Computed values

formula; symmetry; case; method; remark; result; experimental value
InGaN2; R3m, rhombohedral; -1.2% biaxial strain in the (0001) plane; PET-MAD-S 1.6 (machine-learned potential); -; "elastic strain energy 4.152 meV atom⁻¹; mean in-plane normal stress in the tension-positive convention -4.149 GPa"; -
AuAgZn2; P4/mmm; -; DFT-PBEsol; -; enthalpy of formation -0.15 eV atom⁻¹; -
NiCoAl; F-43m, cubic; -0.75% biaxial strain in the (001) plane; DFT-PBE; doubtful; magnetization M 0.44 μB/atom; -
InGaAl2O6; R3, rhombohedral; +1.5% uniaxial strain along [11-20]; optB88-vdW; -; effective mass of electrons 0.30 m0; -
LiNaBr2; P4/mmm, tetragonal; -; PET-OMAD-S (machine-learned potential); -; enthalpy of formation -1.45 eV atom⁻¹; -
MnFeCo2Ni4; Pmm2, orthorhombic; +2.25% biaxial strain in the (001) plane; MEAM (force field); -; "elastic strain energy 8.267 meV atom⁻¹; mean in-plane normal stress in the tension-positive convention 5.045 GPa"; -
Sc2AlP3; P-6m2, hexagonal; at 2.5 GPa; LDA (VWN); -; calculated band gap Eg 0.00 eV; -
ScAu2FeO4; C2/m, monoclinic; -; vdW-DF-cx; doubtful: it includes the strain energy of another functional's geometry; enthalpy of formation -1.66 eV atom⁻¹; -
HfNbTi2Si4; Pmmm, orthorhombic; +1.6% biaxial strain in the (100) plane; DFT (LDA); -; density of electronic states g(E) within roughly 0.2 eV on either side of the Fermi level 0.589 states/eV per atom; -
SrPd2AsBi; I4mm, tetragonal; -; PET-MAD-S 1.6 (machine-learned potential); without LO-TO splitting; highest optical phonon frequency at Γ 184 cm⁻¹; -
HfAsI; P3m1, trigonal; -1% biaxial strain in the (0001) plane; WC; -; calculated direct band gap 1.595 eV; -
MoRe; Cmm2, orthorhombic; -; PET-OMAD-S (machine-learned potential); -; enthalpy of formation 0.12 eV atom⁻¹; -
Ni2SSe; P-6m2; at 4.5 GPa; PET-MAD-S 1.6 (machine-learned potential); -; V/N 13.7 Å³ per atom; -
Na2Cu4S3; C2/m, monoclinic; -; hybrid DFT (HSE06); -; calculated direct band gap 0.809 eV; -
VAlO3; R-3, rhombohedral; -1.5% biaxial strain in the (0001) plane; DFT-PBE; doubtful: the average over energy may be far from the value at the Fermi level itself, and can even change the other way; density of electronic states g(E) within roughly 0.2 eV on either side of the Fermi level 0.462 states/eV per atom; -
orthorhombic tridymite (SiO2); C2221, orthorhombic; +2.25% shear strain between [001] and [010]; DFT-PBE; -; calculated band gap Eg 5.48 eV; unstrained SiO2 (quartz, P3121): band gap 9.0 eV (approximate)
Zr3Si3N8; P-6; -0.8% biaxial strain in the (0001) plane; PET-MAD-S 1.6 (machine-learned potential); -; V/N 13.4 Å³ per atom; -
MoOS; P4/nmm; -; DFT-PBE; -; density of electronic states g(E) within roughly 0.2 eV on either side of the Fermi level 0.554 states/eV per atom; -
Al3As2Sb; P3m1, trigonal; +4.5% shear strain between [11-20] and [1-100]; PBE0; -; calculated direct band gap 1.859 eV; -
Rb2InAlSe4; I-42m; -; HSE06@PBE; -; calculated band gap Eg 3.07 eV; -
YLuTa2O8; P2, monoclinic; -; SCAN; -; hole effective mass (harmonic mean over directions) 1.968 m0; -
Li4AgF5; R-3m, rhombohedral; +1% biaxial strain in the (0001) plane; PET-MAD-S 1.6 (machine-learned potential); -; "elastic strain energy 0.891 meV atom⁻¹; mean in-plane normal stress in the tension-positive convention 1.532 GPa"; -
Sr2Mg3As2O2; I4/mmm, tetragonal; -; DFT-PBEsol; -; lowest optical phonon frequency at Γ (imaginary shown as negative) 83.47 cm⁻¹; -
Ca3GeS; Pm-3m, cubic; -; MACE-MPA-0 (machine-learned potential); -; energy difference ΔE with respect to the Imma phase 156.2 meV atom⁻¹; -
Sn4S7Se; R3m, rhombohedral; -; MACE-MPA-0 (machine-learned potential); -; "Hill-averaged shear modulus GH 25.12 GPa; aggregate Young's modulus Y (VRH) 61.92 GPa; elastic modulus C11 75.24 GPa; elastic modulus C12 20.72 GPa; elastic modulus C13 17.87 GPa; elastic modulus C33 83.69 GPa"; -
GaAlP2; P3m1; -; PET-MAD-S 1.6 (machine-learned potential); without LO-TO splitting; highest optical phonon frequency at Γ 435 cm⁻¹; -
HfZrCrN3; P3m1, trigonal; on the lattice of HfZrTiN3; r2SCAN+rVV10; -; "density of electronic states g(E) within roughly 0.2 eV on either side of the Fermi level 0.296 states/eV per atom; spin polarization around the Fermi energy -11.41 %; max. atomic spin moment ms 2.605 Bohr magnetons"; -
K3Mo2O7Cl; P63/mmc, hexagonal; -; PET-OMat-S (machine-learned potential); -; "Hill-averaged shear modulus GH 10.32 GPa; aggregate Young's modulus Y (VRH) 27.17 GPa; elastic modulus C11 32.88 GPa; elastic modulus C12 15.80 GPa; elastic modulus C13 15.73 GPa; elastic modulus C33 73.21 GPa"; -
Na3As-type Na3P; -; -; PET-OMat-S (machine-learned potential); -; "elastic modulus C44 10.71 GPa; νH 0.250; isotropic aggregate VP 4.953 km s⁻¹; speed of sound (shear waves, polycrystal) 2.858 km s⁻¹; elastic Debye temperature θD 329.1 K"; -
LiC; Immm, orthorhombic; +3% biaxial strain in the (010) plane; DFT-PBEsol; -; "lowest optical phonon frequency at Γ (imaginary shown as negative) 252.9 cm⁻¹; mean electronic dielectric constant ε∞ 3.309; polarization-averaged long-wavelength refractive index 1.819"; -
Sc2InAl2N5; R3m, rhombohedral; -; DFT (LDA); doubtful: it includes the strain energy of another functional's geometry; enthalpy of formation -1.47 eV atom⁻¹; -
SiGe; Pmma, orthorhombic; -; DFT (r2SCAN); -; V/N 21.3 Å³ per atom; -